First-principles data

tetragonal Ga3Rh4MgSr2 [No. 115] | DFT-r2SCAN | N_4d(E_F) of Sr in states/(eV·Sr atom) 0.21 | N_4d(E_F) of Rh in states/(eV·Rh atom) 0.33 | N_4s(E_F) of Ga in states/(eV·Ga atom) 0.056 | N_4p(E_F) of Ga in states/(eV·Ga atom) 0.36